Relaxed structures from a DFT study of Sr on Hf's site next to Y on Hf's site in HfZrO4 (Pc); polar orthorhombic phase, Hf and Zr in alternate (001) planes

They can include metastable forms, forms that only their symmetry keeps from distorting, and reference structures, such as a clean host or a free molecule. Many lattices were held, and may come from another functional. Learned potentials proposed many of the starting structures, and made any amorphous part.

A supercell with the defect (22 Hf, 96 O, 1 Sr, 1 Y and 24 Zr atoms, net moment 1 μB), relaxed in HSE06:
144
Lattice="-5.2731 -10.1022 5.0861 -5.25 5.0511 -10.1482 5.2808 -5.0511 -10.1641" pbc="T T T"
Zr -0.144 -1.183 -17.776
O -1.37 -4.85 -16.506
O -1.372 0.2 -16.444
O -0.712 -2.196 -15.948
Hf -2.444 -6.195 -15.274
Hf 0.191 -3.882 -15.25
Hf -2.417 -1.169 -15.202
O -3.838 -5.209 -13.964
O -1.201 -4.866 -13.965
O -3.807 -0.172 -13.958
O -1.178 0.189 -13.937
O 0.705 -2.87 -13.467
O -2.044 -7.261 -13.449
O -4.536 -2.855 -13.409
O -1.923 -2.171 -13.407
O -4.295 -7.706 -13.231
Zr 2.457 -3.916 -12.766
Zr -0.173 -6.238 -12.706
Zr -2.767 -3.856 -12.668
Zr -0.146 -1.184 -12.681
Zr -2.781 1.195 -12.655
Zr -2.739 -9.023 -12.618
Zr -5.478 -6.076 -12.612
O 3.739 -5.004 -11.532
O -4.045 -10.288 -11.371
O -1.391 -9.948 -11.357
O 1.158 -5.323 -11.446
O -4.03 -5.207 -11.374
O -1.42 -4.879 -11.408
O -4.039 -0.182 -11.404
O -1.428 0.175 -11.397
O 1.935 -3.05 -10.984
O -0.75 -7.265 -10.902
O -3.337 -2.854 -10.856
O -5.963 -2.199 -10.887
O -0.685 -2.202 -10.874
O -5.946 -7.198 -10.791
O -3.33 2.166 -10.816
O -3.312 -7.961 -10.746
Hf 0.193 -8.899 -10.18
Hf 2.803 -6.244 -10.159
Hf 0.187 -3.927 -10.193
Hf -2.451 -11.316 -10.105
Hf -5.084 -8.913 -10.127
Hf -2.464 -6.242 -10.131
Hf -5.073 -3.853 -10.099
Hf -2.446 -1.174 -10.143
Hf -5.076 1.179 -10.134
O -3.831 -10.296 -8.855
O -1.199 -9.875 -8.858
O -3.826 -5.237 -8.865
O 1.372 -5.245 -8.903
O -6.451 -4.873 -8.855
O -1.19 -4.865 -8.876
O -3.841 -0.21 -8.886
O -6.457 0.168 -8.889
O -1.254 0.201 -8.891
O 3.929 -4.987 -8.809
O 0.903 -2.716 -8.513
O 0.709 -7.927 -8.375
O 3.348 -7.288 -8.369
O -7.145 -2.197 -8.398
O -1.881 -2.201 -8.357
O -1.877 -12.297 -8.34
O -4.554 -7.931 -8.295
O -7.191 -7.227 -8.314
O -1.941 -7.218 -8.324
O -4.53 -2.878 -8.32
O -4.568 2.159 -8.325
Zr -0.033 -11.239 -7.804
Zr -2.878 -8.883 -7.609
Zr 2.498 -8.91 -7.619
Zr -0.165 -6.261 -7.611
Zr -5.434 -6.205 -7.582
Zr -8.044 -3.878 -7.588
Zr -2.766 -3.882 -7.594
Zr 2.49 -3.945 -7.608
Zr -5.412 -1.184 -7.604
Zr -0.179 -1.153 -7.607
Zr -2.799 1.189 -7.622
O 1.255 -10.211 -6.391
O -9.188 -5.336 -6.385
O -1.399 0.18 -6.351
O -4.125 -10.213 -6.329
O -4.025 -5.249 -6.323
O 1.223 -5.244 -6.338
O -1.396 -4.907 -6.324
O -6.631 -4.818 -6.298
O -4.026 -0.182 -6.345
O -1.258 -10.185 -6.232
O -8.557 -2.693 -5.981
O -0.818 -11.53 -5.849
O -3.344 -7.932 -5.782
O 1.913 -7.881 -5.78
O -0.767 -7.356 -5.838
O -6.011 -7.211 -5.79
O -3.346 -2.871 -5.794
O 1.923 -2.862 -5.811
O -0.718 -2.226 -5.839
O -3.348 2.182 -5.777
O -5.948 -2.15 -5.744
Sr 0.012 -13.782 -5.103
Hf -5.148 -8.878 -5.052
Hf -7.765 -6.184 -5.053
Hf -2.461 -6.227 -5.059
Hf -5.082 -3.868 -5.065
Hf 0.196 -3.868 -5.058
Hf -2.443 -1.192 -5.083
Hf 0.229 -8.917 -5.023
Y -2.799 -11.414 -4.825
O -1.197 0.152 -3.851
O -3.822 -5.193 -3.823
O -6.471 -4.862 -3.78
O -1.183 -4.877 -3.828
O -3.862 -0.22 -3.845
O -4.009 -10.123 -3.678
O -1.269 -9.823 -3.727
O -9.092 -5.248 -3.708
O -4.556 -7.818 -3.297
O -1.937 -7.178 -3.25
O 0.703 -2.871 -3.268
O -1.936 -2.211 -3.315
O -1.655 -12.455 -3.196
O -7.203 -7.225 -3.232
O -4.617 -2.881 -3.243
Zr -2.815 -8.847 -2.503
Zr -5.43 -6.221 -2.506
Zr -0.148 -6.209 -2.536
Zr -2.787 -3.861 -2.538
Zr -0.146 -1.168 -2.501
O -4.048 -5.227 -1.266
O -1.406 -4.863 -1.272
O -4.041 -10.302 -1.226
O -1.439 -9.888 -1.199
O -3.374 -7.887 -0.712
O -5.984 -7.243 -0.673
O -3.365 -2.877 -0.722
O -0.727 -2.211 -0.71
Hf -2.474 -11.29 0.038
Hf -5.094 -8.956 0.005
Hf -2.416 -6.232 -0.015
O -3.819 -5.228 1.221
O -3.847 -10.27 1.254
O -4.582 -7.949 1.797
